Calculated properties

Calculations on an O atom (bonded to 1 In, 1 Ga and 1 Zn; 3.71 Å from the defect) at an O vacancy holding two H (charge +2; as one H on metal and a hydroxyl; the missing O was bonded to 2 In, 1 Ga and 1 Zn; nearest metals Ga at 1.7 Å, Zn at 2.0 Å, In at 2.6 Å, In at 2.9 Å and Ga at 3.1 Å) in InGaZnO4 in a low-density amorphous state at 5.53 g/cm³ with LAK on r2SCAN geometries (remark: such values missed their lab check; a learned potential made the glass) yield a ¹⁷O quadrupolar coupling constant C_Q of 5.63 MHz.